First-principles data

Q: What does PBEsol give for Li₃Na₃Cl₄I₂ (P2/m, No. 10) (-3% biaxial strain in the (100) plane)?
A: The mean electron mass is 0.41 m_e.

Q: What does r2SCAN give for 2H-WSSe (P63mc) (+2% biaxial strain in the (0001) plane) (remark: doubtful)?
A: The mean electron mass is 0.54 m_e.

Q: What does GLLB-SC give for ZnCdTe₂ (Cm, No. 8) (+3% biaxial strain in the (001) plane)?
A: The mean electron mass is 0.09 m_e.

Q: What does r2SCAN give for α-dimagnesium silicate (+1.6% uniaxial strain along [100], other dimensions held)?
A: The mean electron mass is 0.42 m_e.

Q: What does PBEsol give for GaYO₃ (R32, No. 155)?
A: The mean electron mass is 0.36 m_e.

Q: What does r2SCAN give for rock-salt SrO (Fm-3m)?
A: The mean electron mass is 0.52 m_e.
As measured, it has an electron mass of 0.77 m_e (polaron, Hall mobility).

Q: What does PBE give for GaInY₂O₆ (P-6m2, No. 187)?
A: The mean electron mass is 0.37 m_e.

Q: What does PBEsol give for Al₄GaP₅ (R3m, No. 160) (+3% biaxial strain in the (0001) plane)?
A: The mean electron mass is 0.34 m_e.

Task: estimate the SCAN result for Pb8SSe4Te3 (Pm).
Answer: mean electron mass 0.15 m_e

Task: estimate the PBE result for PbZrO₃ (lead zirconium oxide) (Amm2, No. 38) (-0.8% uniaxial strain along [100]).
Answer: mean electron mass 0.36 m_e

Task: estimate the PBEsol result for Cu3In2AlO6 (P-3m1) (-1% biaxial strain in the (10-10) plane).
Answer: mean electron mass 0.56 m_e

Task: estimate the PBEsol result for Cd₃Pb₂S₄Se (Imm2, No. 44) (on the lattice of Pb2Zn3S4Se).
Answer: mean electron mass 1.09 m_e

Task: estimate the SCAN result for Na₃GaF₆ (sodium hexafluorogallate) (Fm-3m, No. 225).
Answer: mean electron mass 0.56 m_e

Q: What does revPBE give for YNaGe₂O₆ (P4/mmm, No. 123) (at 8 GPa)?
A: The mean electron mass is 0.24 m_e.

Q: What does r2SCAN give for Li₂Na₂TeSe (R3m, No. 160)?
A: The mean electron mass is 0.28 m_e.

Task: estimate the GFN1-xTB (tight binding) result for GeSi5N8 (I-4) (+4.5% biaxial strain in the (100) plane, other dimensions held).
Answer: mean electron mass 0.76 m_e